Formula  Symmetry  Case  Theory  Result
rock-salt TiN  Fm-3m  (110) surface, 9.0 Å film  PBE  surface energy per unit area 2.60 J/m^2
Ag2CuSn  P21/m  -  PBEsol  V/N 16.8 Å3/atom